{"formula": "hydroxylated α-cristobalite SiO2(101) with 4.9 single silanols per nm²", "case": "reaction O-H* + PO(OMe)3 → O-PO(OMe)2* + MeOH (first ligand exchange), 1.63 nm² surface cell", "xc": "transition-state theory on ωB97M-V//r2SCAN+rVV10", "remark": "r2SCAN+rVV10 missed its lab check on barriers", "log10[k(400 °C)/s⁻¹], starting from the adsorbed state": -3.2}
{"formula": "otherwise chlorine-covered silicon (001)-(2×1) surface", "case": "reaction H* + H* → H2(g) (recombinative desorption) at the two atoms of one dimer (Si-H and Si-H), 2.36 nm² surface cell", "xc": "transition-state theory on HSE06-D3(BJ)//r2SCAN+rVV10", "remark": "r2SCAN+rVV10 missed its lab check on barriers", "log10 of the rate coefficient for crossing the barrier, in s⁻¹, at 400 °C": -5.8, "log10 of the rate coefficient for crossing the barrier, in s⁻¹, at 600 °C": -1.4, "log10 of the rate coefficient for crossing the barrier, in s⁻¹, at 800 °C": 1.4, "log10 of the rate coefficient for crossing the barrier, in s⁻¹, at 1000 °C": 3.3}
{"formula": "Si(001)-(2×1) with no spectator adsorbates around the reaction site", "case": "reaction SiH2* → SiH* + H* (decomposition of an adsorbed fragment; the group's H moves to a surface Si atom that is two bonds from its site) bridging the two atoms of one dimer (Ge and Ge), 2.36 nm² surface cell", "xc": "transition-state theory on rev-vdW-DF2//r2SCAN+rVV10", "remark": "r2SCAN+rVV10 missed its lab check on barriers; the path was followed in a higher electronic state", "log10 of the rate coefficient for crossing the barrier, in s⁻¹, at 400 °C": 6.7, "log10 of the rate coefficient for crossing the barrier, in s⁻¹, at 600 °C": 8.1, "log10 of the rate coefficient for crossing the barrier, in s⁻¹, at 800 °C": 9.0, "log10 of the rate coefficient for crossing the barrier, in s⁻¹, at 1000 °C": 9.6}